DFT results

Nb2TaTiN4 (R-3m) by MACE-MPA-0 (machine-learned potential) → mean atomic volume 10.6 A^3/atom
HfZrN2Br2, sheet, +6% uniaxial strain in its plane, at right angles to a shortest lattice vector by PBE (remark: doubtful) → electron affinity (EA) 4.42 eV
4H-zinc sulfide, -2.25% biaxial strain in the (0001) plane, other dimensions held by HSE06 → calculated lowest direct bandgap 3.346 eV; vs experiment: unstrained ZnS (4H, P63mc): band gap 3.85 eV
ordered Ta0.25Nb0.75C (Pmmm), +1.5% uniaxial strain along [001] by MACE-MPA-0 (machine-learned potential) → mean atomic volume 11.4 A^3/atom
GeSi2O6 (C2), -1.2% biaxial strain in the (001) plane by rigid-ion Morse (force field) → energy difference ΔE with respect to the unstrained lattice 0.925 meV per atom, average in-plane stress (tensile positive) -0.919 GPa
BaCaZr2O6 (P4/mmm) by PBE → formation energy per atom -3.22 eV/atom
TiZrBa2O6 (Amm2), -3% biaxial strain in the (001) plane by PBEsol → hole effective mass (harmonic mean over directions) 1.425 m0, average in-plane stress (tensile positive) -10.43 GPa
HfSnO4 (Cm) by PBEsol (remark: without LO-TO splitting) → maximum zone-center phonon frequency (no LO-TO splitting) 854 cm⁻¹
CdSnO2 (P4mm), on the lattice of SnZnO2 by LDA → calculated lowest direct bandgap 0.907 eV
Ge3Sb2S3Te3 (Cm), +0.75% biaxial strain in the (100) plane by r²SCAN → mean atomic volume 28.7 A^3/atom
WTaZrN3 (P3m1), at 5 GPa by PBEsol → average DOS within approximately ±0.2 eV of the Fermi level 0.425 states/eV per atom
tungsten disilicide (WSi2) (Fm-3m) by optB88-vdW → average DOS within approximately ±0.2 eV of the Fermi level 0.766 states/eV per atom, E − E(P6222) 684.4 meV per atom
NbZrN2 (P-6m2) by MACE-MPA-0 (machine-learned potential) → mean atomic volume 11.4 A^3/atom
calcium nitride hydride (Ca2NH) (P-6m2), at 6 GPa by r²SCAN → cell parameter a 4.017 Å, c 4.705 Å, crystallographic density D_x 2.404 g/cm^3, mean nearest-neighbour (NN) spacing 2.319 Å, average nearest-neighbor distance at the 5-coordinate N site 2.333 Å
NbTiSi4 (F222), -1.2% biaxial strain in the (010) plane by PBE → calculated energy gap 0.00 eV
InCoF5 (Cmcm) by r²SCAN → net spin moment 0.00 μ_B/atom